formula	space group	case	functional	remark	result
GaAl₂InSc₄N₈	P2/m	-	PET-OMAD-S (machine-learned potential)	-	cell volume per atom 10.5 Å³ per atom
Cd3ZnTeSe3	R3m	-	MS2	doubtful: it includes the strain energy of another functional's geometry	E_f -0.52 eV/atom
Al₂Zr₅C₃	C2/m	tungsten dopant on a zirconium site (site 3 of 3), sublattice concentration 1/15	RPBE	doubtful: it includes the strain energy of another functional's geometry	substitution energy 1.02 eV
MoVN₂	P3̄m1	(101̄0) face, 4.8 Å thick film	DFT-PBEsol	-	D(E) averaged from about 0.2 eV below to about 0.2 eV above E_F 0.557 states/eV per atom
BiInPCl	R3m	atomically thin sheet, 3-layer-thick film	PBE+D3(BJ)	-	cleavage energy E_cl 0.71 J/m²
CuCoSi₂	Pmn2₁	(100) face, 10.2 Å thick film	DFT-PBE	-	average nearest-neighbor distance ⟨d_NN⟩ 2.262 Å; distance between the top and bottom atomic planes of the slab 8.431 Å; minimum interatomic distance 2.190 Å
Ba2NbTiO6	P4/mmm	-	DFT-PBEsol	-	D(E) averaged from about 0.4 eV below to about 0.4 eV above E_F 0.199 states/eV per atom
YLaO₃	P3m1	(112̄0) face, 7.6 Å thick film	DFT-PBE	-	calculated band gap 2.84 eV